Computed values

InBSb2 in R3m / PBE / formation energy 0.4 eV/atom